Calculated properties

Within PBEsol+D3(BJ), Mg₅SeTe₄ (space group I-4m2) is found to have a Debye temperature from elastic constants of 190.6 K.
Within GGA-PBEsol, ScRhGa (space group P-6m2) is found to have a Debye temperature from elastic constants of 288.2 K.
Within r²SCAN, AgGaO₂ (space group C2/m) is found to have a Debye temperature from elastic constants of 382.7 K.
Within MACE-MPA-0 (machine-learned potential), MgCd₃Ge₈ (space group R-3m) is found to have a Debye temperature from elastic constants of 155.9 K.
Sc₂ZnHfO₆ (space group R3) was studied in GGA-PBEsol, where its Debye temperature from elastic constants equals 480.1 K.
Nb3CN2 (space group Amm2) was studied in HSE, where its Debye temperature from elastic constants equals 701.3 K.
Within MACE-MPA-0 (machine-learned potential), Ta₄Ge₃P (space group C2) is found to have a Debye temperature from elastic constants of 333.4 K.
Within GGA-PBEsol, Ga3AlSb2As2 (space group Fmm2) is found to have a Debye temperature from elastic constants of 293.6 K.
Cu₂AuIn (space group P4/mmm) was studied in HSE, where its Debye temperature from elastic constants equals 242.6 K.
Within GGA-PBEsol, Pd5Al3 (space group Cmmm) is found to have a Debye temperature from elastic constants of 339.7 K.
Within PET-OMAD-S (machine-learned potential), B₅N₃P₂ (space group Imm2) is found to have a Debye temperature from elastic constants of 1313 K.
LuSc₄ (space group I4/mmm) was studied in GGA-PBEsol, where its Debye temperature from elastic constants equals 266.3 K.
Within GGA-PBEsol, Si₅Sn (space group I-4m2) is found to have a Debye temperature from elastic constants of 465.2 K.
Within PET-MAD-S 1.6 (machine-learned potential), Na₂AgAuF₈ (space group Fmmm) is found to have a Debye temperature from elastic constants of 284.1 K.
Within HSE, Li₂MgZnAs₂ (space group P-4m2) is found to have a Debye temperature from elastic constants of 413.1 K.
Within SevenNet-l3i5 (machine-learned potential), CsKPdI₄ (space group Pmmm) is found to have a Debye temperature from elastic constants of 89.42 K.